Calculated properties

## Ru(dmbd)(CO)3 adsorbed on Ru(10-15) precovered with 1.2 dmbd per nm², 1.69 nm² cell, dmbd: 2,3-dimethylbutadiene
r2SCAN+rVV10//rev-vdW-DF2 results
remark: the same calculation in rev-vdW-DF2 missed its lab check on clean surfaces; an adsorbed state may be short-lived
surface binding energy of the adsorbate, E_b (negative if bound): -4.76 eV

## Al(CH3)2Cl adsorbed at Al/Ni-terminated NiAl(110) with 2.4 nm⁻² of pre-adsorbed dmap, 1.64 nm² cell, dmap: 1-dimethylamino-2-propoxide
optB88-vdW//rev-vdW-DF2 results
remark: the same calculation in rev-vdW-DF2 missed its lab check on clean surfaces; the layer has a lower arrangement that the search missed
surface binding energy of the adsorbate, E_b (negative if bound): -0.79 eV